rhombohedral HgIn(11-20) deposited on tetragonal YPO<sub>4</sub>(100) was studied in r2SCAN+rVV10 (remark: this method failed a lab check: work of separation), where its W<sub>sep</sub> equals 0.50 J/m2.
Within r2SCAN+rVV10, P-3m1 Ge2Sb2Te5(0001) on P63/mmc MnTe(0001) is found to have a W<sub>sep</sub> of 0.21 J/m2, a shortest nearest-neighbour distance across the interface of 4.04 Å and a dipole-induced potential shift at the interface of -0.28 eV.
Within r2SCAN+rVV10, cubic HoTl(110) deposited on orthorhombic GeS(001) (remark: this method failed a lab check: work of separation) is found to have a W<sub>sep</sub> of 1.40 J/m2.
P4/nmm ZrSiS(001) on C2/c Y2MoO6(100) was studied in r2SCAN+rVV10 (remark: this method failed a lab check: work of separation), where its W<sub>sep</sub> equals 0.60 J/m2.
F-43m GaSb(110) on I-43d Bi4Si3O12(110) was studied in r2SCAN+rVV10, where its W<sub>sep</sub> equals 0.45 J/m2, its shortest nearest-neighbour distance across the interface equals 1.84 Å and its dipole-induced potential shift at the interface equals 0.24 eV.
Within r2SCAN+rVV10, C49 ZrSi<sub>2</sub>(010) deposited on A15 W(100) is found to have a W<sub>sep</sub> of 5.58 J/m2, a shortest nearest-neighbour distance across the interface of 2.47 Å and a work function of ZrSi<sub>2</sub> minus that of W of -0.65 eV.
γ-Mg<sub>2</sub>GeO<sub>4</sub>(111) deposited on trigonal MgBe<sub>2</sub>N<sub>2</sub>(0001) was studied in r2SCAN+rVV10, where its W<sub>sep</sub> equals 1.67 J/m2, its shortest nearest-neighbour distance across the interface equals 1.64 Å and its dipole-induced potential shift at the interface equals -1.58 eV.
Within r2SCAN+rVV10, β-Ta<sub>2</sub>N(11-2-1) deposited on hexagonal Cr<sub>2</sub>AlC(0001) is found to have a W<sub>sep</sub> of 4.89 J/m2, a shortest nearest-neighbour distance across the interface of 2.16 Å and a work function of Ta<sub>2</sub>N minus that of Cr<sub>2</sub>AlC of -0.36 eV.
trigonal SrMg<sub>2</sub>As<sub>2</sub>(0001) deposited on rhombohedral MoS<sub>2</sub>(0001) was studied in r2SCAN+rVV10, where its W<sub>sep</sub> equals 0.50 J/m2, its shortest nearest-neighbour distance across the interface equals 2.74 Å and its dipole-induced potential shift at the interface equals -1.08 eV.
the Zn(0001)/MgWO<sub>4</sub>(010) interface was studied in r2SCAN+rVV10 (remark: this method failed a lab check: a work of adhesion's change between two substrates), where its W<sub>sep</sub> equals 0.43 J/m2, its W<sub>ad</sub> (capped at 2γ_metal) equals 0.43 J/m2 and its contact angle equals 105 deg.
the Y(0001)/polar orthorhombic hafnia-structured HfO<sub>2</sub>(210) interface was studied in r2SCAN+rVV10 (remark: this method failed its lab check), where its W<sub>sep</sub> equals 2.31 J/m2, its W<sub>ad</sub> (capped at 2γ_metal) equals 2.31 J/m2 and its contact angle equals 24 deg.
Within r2SCAN+rVV10, orthorhombic Cr<sub>3</sub>C<sub>2</sub>(001) deposited on tetragonal BaNb<sub>7</sub>O<sub>9</sub>(001) is found to have a W<sub>sep</sub> of 1.98 J/m2, a shortest nearest-neighbour distance across the interface of 1.90 Å and a work function of Cr<sub>3</sub>C<sub>2</sub> minus that of BaNb<sub>7</sub>O<sub>9</sub> of 1.99 eV.
cubic CdTe(110) deposited on C-type Lu<sub>2</sub>Si<sub>2</sub>O<sub>7</sub>(010) was studied in r2SCAN+rVV10, where its W<sub>sep</sub> equals 0.66 J/m2, its shortest nearest-neighbour distance across the interface equals 2.29 Å and its dipole-induced potential shift at the interface equals 1.82 eV.
the Au(111)/BP(110) interface was studied in r2SCAN+rVV10 (remark: this method failed its lab check), where its W<sub>sep</sub> equals 2.02 J/m2, its W<sub>ad</sub> (capped at 2γ_metal) equals 2.02 J/m2 and its contact angle equals 49 deg.
Within r2SCAN+rVV10, cubic ZnTe(110) deposited on monoclinic BiSe<sub>2</sub>(100) is found to have a W<sub>sep</sub> of 0.83 J/m2, a shortest nearest-neighbour distance across the interface of 2.41 Å and a dipole-induced potential shift at the interface of 0.36 eV.
orthorhombic Sr<sub>2</sub>Sn(001) deposited on cubic LiCl(100) was studied in r2SCAN+rVV10, where its W<sub>sep</sub> equals 0.39 J/m2, its shortest nearest-neighbour distance across the interface equals 2.76 Å and its dipole-induced potential shift at the interface equals 0.45 eV.
Within r2SCAN+rVV10, the Ta(110)/ScN(001) interface (remark: this method failed its lab check) is found to have a W<sub>sep</sub> of 2.11 J/m2, a W<sub>ad</sub> (capped at 2γ_metal) of 2.11 J/m2 and a contact angle of 105 deg.
Sb(0001) on TaN-ended TaN(0001) (ε-TaN structure) was studied in r2SCAN+rVV10, where its W<sub>sep</sub> equals 0.67 J/m2, its W<sub>ad</sub> (capped at 2γ_metal) equals 0.60 J/m2, its contact angle equals 0 deg and its interfacial separation equals 2.77 Å.
Within r2SCAN+rVV10, orthorhombic ZnGeN<sub>2</sub>(100) deposited on monoclinic HgCdO<sub>2</sub>(100) is found to have a W<sub>sep</sub> of 1.35 J/m2, a shortest nearest-neighbour distance across the interface of 1.82 Å and a dipole-induced potential shift at the interface of 0.78 eV.
the Ni(111)/Sr-terminated SrZrO<sub>3</sub>(010) interface was studied in r2SCAN+rVV10 (remark: this method failed a lab check: a work of adhesion's change between two substrates), where its W<sub>sep</sub> equals 1.25 J/m2, its W<sub>ad</sub> (capped at 2γ_metal) equals 1.25 J/m2 and its contact angle equals 120 deg.
Within r2SCAN+rVV10, orthorhombic PdSi(101) deposited on orthorhombic ZrSi(111) is found to have a W<sub>sep</sub> of 2.48 J/m2, a shortest nearest-neighbour distance across the interface of 2.30 Å and a work function of PdSi minus that of ZrSi of 0.69 eV.
Fe(110) on Ta-ended Ta2N(10−11) (ε-Fe2N structure) was studied in r2SCAN+rVV10 (remark: this method failed its lab check), where its W<sub>sep</sub> equals 4.27 J/m2, its W<sub>ad</sub> (capped at 2γ_metal) equals 4.27 J/m2 and its contact angle equals 60 deg.
cubic YMg(100) deposited on hexagonal SrAgP(10-10) was studied in r2SCAN+rVV10 (remark: this method failed a lab check: work of separation), where its W<sub>sep</sub> equals 1.65 J/m2.
Within r2SCAN+rVV10, tetragonal MoSi<sub>2</sub>(001) deposited on cubic InSb(110) (remark: this method failed a lab check: work of separation) is found to have a W<sub>sep</sub> of 1.19 J/m2.
Within r2SCAN+rVV10, I-42d MgGeAs2(110) on Ia-3 La2O3(110) is found to have a W<sub>sep</sub> of 1.31 J/m2, a shortest nearest-neighbour distance across the interface of 1.83 Å and a dipole-induced potential shift at the interface of 2.68 eV.
Within r2SCAN+rVV10, cubic BaTe(100) deposited on rhombohedral UO<sub>2</sub>F<sub>2</sub>(0001) is found to have a W<sub>sep</sub> of 0.39 J/m2, a shortest nearest-neighbour distance across the interface of 2.78 Å and a dipole-induced potential shift at the interface of -2.10 eV.
monoclinic Nb<sub>2</sub>O<sub>5</sub>(100) deposited on cubic BAs(110) was studied in r2SCAN+rVV10, where its W<sub>sep</sub> equals 1.45 J/m2, its shortest nearest-neighbour distance across the interface equals 1.43 Å and its dipole-induced potential shift at the interface equals -0.26 eV.
tetragonal MgSiAs<sub>2</sub>(101) deposited on emplectite BiCuS<sub>2</sub>(001) was studied in r2SCAN+rVV10, where its W<sub>sep</sub> equals 0.61 J/m2, its shortest nearest-neighbour distance across the interface equals 2.41 Å and its dipole-induced potential shift at the interface equals 0.05 eV.
Within r2SCAN+rVV10, orthorhombic Ca<sub>2</sub>Si(001) deposited on MoSi2-type OsAl<sub>2</sub>(110) is found to have a W<sub>sep</sub> of 2.08 J/m2, a shortest nearest-neighbour distance across the interface of 2.50 Å and a dipole-induced potential shift at the interface of -2.06 eV.
Within r2SCAN+rVV10, Pnnm NiSb2(101) on Fm-3m CaS(100) (remark: this method failed a lab check: work of separation) is found to have a W<sub>sep</sub> of 0.41 J/m2.
hexagonal NbSi<sub>2</sub>(0001) deposited on triclinic In<sub>4</sub>Sn<sub>3</sub>O<sub>12</sub>(001) was studied in r2SCAN+rVV10 (remark: this method failed a lab check: work of separation), where its W<sub>sep</sub> equals 2.22 J/m2.
R-3 CaPtF6(12-32) on C2/c MgGeO3(110) was studied in r2SCAN+rVV10, where its W<sub>sep</sub> equals 0.95 J/m2, its shortest nearest-neighbour distance across the interface equals 1.98 Å and its dipole-induced potential shift at the interface equals -0.69 eV.